{"compound": "Pb6SnS7", "space_group": "Immm", "system": "As substituting for S (site 4 of 4), 1 in 14", "method": "AM05", "calculated occupied-unoccupied gap [eV]": 0.000}